[r2SCAN] orthorhombic HfTiAu8Zn6 [No. 65], [100] axis strained uniaxially by -1.2%: DOS within ~0.4 eV of EF = 0.429 states/eV per atom, strain energy per atom = 0.369 meV atom⁻¹, uniaxial stress σ (positive in tension) = -0.254 GPa